{"formula": "polar orthorhombic Hf0.5Zr0.5O2 with Ge substituting for 6.25% of the cations", "case": "(001) growth plane, -3% biaxial strain, disorder represented by a single quasi-random Hf15Zr15Ge2O64 supercell", "xc": "r²SCAN+rVV10", "effective coordination number of Ge": 4.8, "mean bond length of Ge [Å]": 1.856, "effective coordination number of Hf": 6.8, "mean bond length of Hf [Å]": 2.108, "effective coordination number of Zr": 6.7, "mean bond length of Zr [Å]": 2.122}